First-principles data

In experiments on Mo2N (phase not stated), the formation enthalpy is -19.5 kcal/mol (298 K). At the DFT (PBE) level, Mo$_{2}$N (space group P6$_{3}$/mmc, #194) shows a formation energy of -0.3 eV/atom.

According to DFT-LDA, PdFePtNi (space group Pmmm, #47) has a volume of 13 Å³/atom.

At the PBE+D3(BJ) level, SbTaAs$_{2}$Br$_{2}$ (space group P3m1, #156) (at a pressure of 4 GPa) shows a volume of 22 Å³/atom.

According to r2SCAN meta-GGA, La$_{4}$Y$_{2}$O$_{9}$ (space group C2/m, #12) ((100)-plane biaxial strain: -1.5%) has a volume of 15 Å³/atom.

According to PET-OMAD-S (machine-learned potential), W$_{4}$Ag (space group I4/m, #87) (remark: without LO-TO splitting) has a highest zone-center phonon frequency of 195 cm-1.

According to DFT (PBEsol), Ti2PtNiSi4 (space group Pm) (remark: doubtful: it includes the strain energy of another functional's geometry) has a formation energy of -0.6 eV/atom.

Measurements on InSe (layered) find a smallest direct gap of 1.42 eV (optical). According to r²SCAN+D3(BJ), monoclinic InSe (space group C2/m) has a theoretical smallest direct gap of 1.621 eV.

At the DFT (PBEsol) level, a 2D slab of ZnGeI$_{6}$ shows an electron affinity of 5.8 eV.

At the DFT (PBE) level, HfTi$_{2}$N$_{3}$ (space group P$\bar{3}$m1, #164) (uniaxially strained by -1.5% along [0001]) shows a density of states within about 0.2 eV of the Fermi level of 0.364 states/eV per atom, an energy relative to the unstrained cell of 2.720 meV/atom and a uniaxial stress, positive in tension of -5.526 GPa.

At the rev-vdW-DF2 level, Pb2Ge2Se3Te (space group Pm) shows a mean distance from the Pb site to its first shell of neighbours of 3.297 Å.

At the HSE06 hybrid DFT level, GeSi$_{3}$O$_{8}$ (space group C2/m, #12) shows a theoretical smallest direct gap of 5.573 eV.

At the LAK level, Li$_{2}$TaNbO$_{6}$ (space group Pmm2, #25) shows a theoretical smallest direct gap of 3.228 eV.

Experimentally, Li (Im-3m) has a density of 0.534 g/cm³ (specific gravity) and a = 3.509 Å (bcc, 293 K). At the DFT (PBEsol) level, bcc Li shows a density of 0.574 g/cm³, a mean distance to the nearest neighbour of 2.965 Å, a lattice constant a of 3.424 Å and a mean distance from the Li site to its 8 nearest neighbours of 2.965 Å.

Experiment gives TiO2 (anatase, I41/amd) a band gap of 3.2 eV (bulk). According to r²SCANh, TiO$_{2}$ (space group P3$_{2}$21, #154) has a theoretical band gap of 4.7 eV.

According to MACE-MPA-0 (machine-learned potential), Sr$_{8}$Sb$_{4}$OH$_{2}$ (space group I4/mmm, #139) has a lowest optical phonon at the zone centre (negative if imaginary) of 31.89 cm⁻¹.

According to DFT-LDA, RuNi (space group P4/mmm, #123) has a volume of 12 Å³/atom.